Simulation summary

When a La dopant on a Hf site (La_{Hf}) in monoclinic HfO2 [P21/c, #14] (charge 0, spin 1/2, about C1 symmetry, nucleus: La with 7 O at 2.24 to 2.44 Å, part of the defect, 2.36 Å from the atom with the most spin) is calculated with HSE (remark: the isotropic part lacks core polarization), the eigenvalue of the ¹³⁹La hyperfine interaction tensor with the smallest absolute value is 88.1 MHz, the ¹³⁹La A-tensor principal component (intermediate in magnitude) is 88.7 MHz and the principal ¹³⁹La hyperfine coupling of largest magnitude is 211 MHz. When an O monovacancy complexed with an O monovacancy (V_{O}–V_{O}) in hexagonal La2O3 (charge -2, spin 1, on the O site with 6 La at a mean 2.73 Å and the O site with 4 La at a mean 2.39 Å, about Cs symmetry, nucleus: La with 7 O at 2.35 to 2.80 Å, 5.36 Å from the atom with the most spin, mean of 2 alike) is calculated with HSE (remark: hardly checked against measurements for such a metal; the orbital term is left out, and may be large; the isotropic part lacks core polarization), the eigenvalue of the ¹³⁹La hyperfine interaction tensor with the smallest absolute value is -6.20 MHz, the ¹³⁹La A-tensor principal component (intermediate in magnitude) is -8.12 MHz and the principal ¹³⁹La hyperfine coupling of largest magnitude is -8.51 MHz. We ran HSE on La on Zr's site in HfZrO4 [Pc] (polar orthorhombic phase, Hf and Zr in alternate (001) planes, charge 0, spin 1/2, about C1 symmetry, nucleus: La with 8 O at 2.30 to 2.94 Å, part of the defect, 2.32 Å from the atom with the most spin) (remark: a lower, rearranged state exists; the isotropic part lacks core polarization) and found that its eigenvalue of the ¹³⁹La hyperfine interaction tensor with the smallest absolute value is 71.6 MHz, its ¹³⁹La A-tensor principal component (intermediate in magnitude) is 72.2 MHz and its principal ¹³⁹La hyperfine coupling of largest magnitude is 218 MHz.